DFT results

## CuAgS<sub>6</sub> (space group P-1), neutral sulfur vacancy defect (next to 2 Cu and 1 S), relative to the pure elements, supercell of 32 atoms
r2SCAN results
remark: doubtful: it includes the strain energy of another functional's geometry
formation enthalpy: 0.38 eV

## Al<sub>3</sub>Cu<sub>2</sub>Ti<sub>5</sub> (space group P-1), neutral titanium on the aluminum site (next to 3 Al, 1 Cu and 8 Ti), relative to the pure elements, supercell of 30 atoms
PET-OMAD-S (machine-learned potential) results
formation enthalpy: 0.91 eV

## Ni<sub>3</sub>VSe<sub>4</sub> (space group P-43m), neutral interstitial nitrogen, relative to the pure elements, supercell of 32 atoms
MACE-MPA-0 (machine-learned potential) results
formation enthalpy: 1.36 eV

## ZnHg<sub>3</sub>S<sub>2</sub>Se<sub>2</sub> (space group Cmm2), neutral mercury on the zinc site, relative to the pure elements, supercell of 32 atoms
LDA results
remark: doubtful: it includes the strain energy of another functional's geometry
formation enthalpy: 0.89 eV

## CaCs<sub>4</sub>F<sub>5</sub> (space group I4/m), neutral calcium self-interstitial, relative to the pure elements, supercell of 30 atoms
r2SCAN results
formation enthalpy: 2.43 eV

## Cu<sub>3</sub>Pt<sub>2</sub> (space group Pm), neutral copper on the platinum site (site 1 of 4), Cu-rich limit, 30-atom supercell
SG4 results
remark: doubtful: it includes the strain energy of another functional's geometry
formation enthalpy: -0.10 eV

## LaAg2Zn (space group R-3m), neutral Zn vacancy, 32-atom cell, from the pure elements
PBEsol results
formation enthalpy: 1.19 eV

## SnY<sub>2</sub>N (space group R-3m), neutral nitrogen vacancy defect, relative to the pure elements, supercell of 28 atoms
optPBE-vdW results
formation enthalpy: 4.58 eV

## Co<sub>8</sub>V (space group I4/mmm), neutral interstitial hydrogen, V-rich limit, 27-atom supercell
LDA results
remark: doubtful: it includes the strain energy of another functional's geometry
formation enthalpy: -0.58 eV

## YPt9Ga2 (space group P4/mmm), neutral H interstitial, 24-atom cell, from the pure elements
r2SCAN results
formation enthalpy: 0.11 eV

## Au5Ag7 (space group Pmm2), neutral Ag vacancy (site 4 of 5), 36-atom cell, Ag-rich
r2SCAN+SOC results
remark: doubtful: it includes the strain energy of another functional's geometry
formation enthalpy: 0.88 eV

## HgCd<sub>2</sub>S<sub>2</sub>Se (space group I-4m2), neutral selenium on the sulfur site, relative to the pure elements, supercell of 30 atoms
PBEsol results
formation enthalpy: 0.09 eV

## ZnAgAu<sub>2</sub>Sc<sub>2</sub>Mg<sub>2</sub> (space group P-4m2), neutral scandium on the silver site, relative to the pure elements, supercell of 32 atoms
HSE06 results
remark: doubtful: it includes the strain energy of another functional's geometry
formation enthalpy: 0.92 eV

## Sc5Co2As (space group Fmmm), neutral As-on-Co antisite, 32-atom cell, from the pure elements
HSE06 results
remark: doubtful: it includes the strain energy of another functional's geometry
formation enthalpy: -3.70 eV

## Rh<sub>8</sub>Y<sub>3</sub>Mg (space group Cm), neutral rhodium vacancy defect (site 1 of 4), relative to the pure elements, supercell of 36 atoms
MACE-MPA-0 (machine-learned potential) results
formation enthalpy: 1.77 eV

## MnFrSb (space group P4/nmm), neutral francium self-interstitial, relative to the pure elements, supercell of 24 atoms
PBEsol results
formation enthalpy: 2.97 eV

## WSTe, neutral sulfur on the tungsten site (6-fold site) in a sheet, relative to the pure elements, supercell of 36 atoms
r2SCAN results
formation enthalpy: 4.66 eV

## Cd<sub>5</sub>S<sub>3</sub>Se<sub>2</sub> (space group C2), neutral cadmium vacancy defect (site 1 of 3), relative to the pure elements, supercell of 30 atoms
HSE06 results
remark: doubtful: it includes the strain energy of another functional's geometry
formation enthalpy: 3.78 eV

## Y2CS (space group R-3m), neutral C-on-S antisite, 28-atom cell, from the pure elements
optB88-vdW results
remark: doubtful: it includes the strain energy of another functional's geometry
formation enthalpy: 6.26 eV

## Al<sub>4</sub>CuNi<sub>2</sub>Pt (space group Pmmm), neutral aluminum on the copper site, relative to the pure elements, supercell of 32 atoms
r2SCAN results
formation enthalpy: 0.80 eV

## Rh<sub>3</sub>Hf<sub>2</sub>Y (space group P4/mmm), neutral rhodium on the hafnium site, relative to the pure elements, supercell of 24 atoms
HSE06 results
remark: doubtful: it includes the strain energy of another functional's geometry
formation enthalpy: 1.70 eV

## Zn<sub>2</sub>CdSTe<sub>2</sub> (space group C222), neutral tellurium vacancy defect, relative to the pure elements, supercell of 24 atoms
HSE06 results
remark: doubtful: it includes the strain energy of another functional's geometry
formation enthalpy: 2.03 eV

## Al<sub>2</sub>MgBa<sub>2</sub>As<sub>4</sub> (space group C2/m), neutral aluminum vacancy defect, relative to the pure elements, supercell of 36 atoms
HSE06 results
remark: doubtful: it includes the strain energy of another functional's geometry
formation enthalpy: 2.38 eV

## W<sub>3</sub>Hf<sub>3</sub>C<sub>4</sub>Si<sub>2</sub> (space group P3m1), neutral tungsten on the hafnium site (site 2 of 3), relative to the pure elements, supercell of 48 atoms
MACE-MPA-0 (machine-learned potential) results
formation enthalpy: 1.41 eV

## Al<sub>2</sub>S<sub>3</sub> (aluminium sulphide) (space group I4<sub>1</sub>md), neutral aluminum vacancy defect, S-rich limit, 40-atom supercell
LDA results
remark: doubtful: it includes the strain energy of another functional's geometry
formation enthalpy: 1.90 eV

## Al<sub>3</sub>In<sub>4</sub>Sb<sub>7</sub> (space group Imm2), neutral indium vacancy defect (site 2 of 2), relative to the pure elements, supercell of 28 atoms
r2SCAN results
remark: doubtful
formation enthalpy: 2.91 eV

## SnAg<sub>4</sub>Se<sub>5</sub> (space group I4/m), neutral silver vacancy defect, relative to the pure elements, supercell of 40 atoms
PBEsol results
formation enthalpy: 0.45 eV

## SnInYBr<sub>6</sub> (space group P312), neutral tin self-interstitial, relative to the pure elements, supercell of 27 atoms
OFR2 results
remark: doubtful: it includes the strain energy of another functional's geometry
formation enthalpy: 1.32 eV

## Zn<sub>6</sub>Nb<sub>2</sub>Ti (space group P6/mmm), neutral interstitial hydrogen, relative to the pure elements, supercell of 27 atoms
vdW-DF-cx results
remark: doubtful: it includes the strain energy of another functional's geometry
formation enthalpy: -0.16 eV

## Sr<sub>3</sub>SSe<sub>2</sub> (space group Immm), neutral sulfur vacancy defect, relative to the pure elements, supercell of 30 atoms
PET-OMat-S (machine-learned potential) results
formation enthalpy: 4.74 eV

## TiNb<sub>2</sub>Ta<sub>4</sub>C<sub>7</sub> (space group Cm), neutral tantalum on the niobium site (site 2 of 2), relative to the pure elements, supercell of 42 atoms
PET-OMAD-S (machine-learned potential) results
formation enthalpy: -0.15 eV

## LiSrBi (space group Pnma), neutral Bi vacancy, 24-atom cell, from the pure elements
optB88-vdW results
remark: doubtful: it includes the strain energy of another functional's geometry
formation enthalpy: 3.88 eV